Simulation summary

TaAlMg<sub>2</sub>O<sub>6</sub> [R3], (11-20) face, against: InP
functional: HSE06, with the vacuum from r2SCAN
ionisation energy calculated with HSE06: 8.53 eV
electron affinity (EA) from the HSE06 hybrid functional: 2.30 eV

NbOBr<sub>2</sub> (niobium oxydibromide) [C2], (100) face
functional: HSE06, with the vacuum from r2SCAN+rVV10
ionisation energy calculated with HSE06: 6.37 eV
EA (HSE06, most stable surface): 4.56 eV

Nb<sub>2</sub>TeSe<sub>2</sub>O<sub>13</sub> [C2], (001) face
functional: HSE06, as a correction to r2SCAN+rVV10
ionisation energy calculated with HSE06: 9.79 eV

ScBa<sub>2</sub>O<sub>3</sub>I [P4/nmm], (100) face, atoms: as cut
functional: HSE06, with the vacuum from r2SCAN+rVV10
ionisation energy calculated with HSE06: 4.86 eV
electron affinity (EA) from the HSE06 hybrid functional: 0.53 eV

Cd<sub>2</sub>HgF<sub>6</sub> [P-3m1], (0001) face
functional: HSE06, with the vacuum from r2SCAN+rVV10
ionisation energy calculated with HSE06: 9.21 eV
electron affinity (EA) from the HSE06 hybrid functional: 5.23 eV

TaUO<sub>5</sub>F [P-1], (100) face
functional: HSE06, with the vacuum from r2SCAN+rVV10
ionisation energy calculated with HSE06: 10.10 eV
electron affinity (EA) from the HSE06 hybrid functional: 6.15 eV

beta-carborundum, (110) face
functional: HSE06, with the vacuum from r2SCAN+rVV10
ionisation energy calculated with HSE06: 6.58 eV
EA (HSE06, most stable surface): 4.35 eV
observed: SiC (3C, F-43m): electron affinity 4.12 eV (300 K); SiC (cubic, F-43m): ionisation energy 7 eV (photoemission threshold)

OsLi<sub>2</sub>O<sub>5</sub> [I4mm], (110) face
functional: HSE06, with the vacuum from r2SCAN+rVV10
ionisation energy calculated with HSE06: 7.92 eV
EA (HSE06, most stable surface): 5.55 eV